| compound | space group | system | theory | lowest optical phonon at the zone centre (negative if imaginary) [cm⁻¹] |
|---|---|---|---|---|
| trigonal MgHgZnTe₃ | No. 156 | -4.5% biaxial strain parallel to (0001) | MACE-MPA-0 (machine-learned potential) | 19.82 |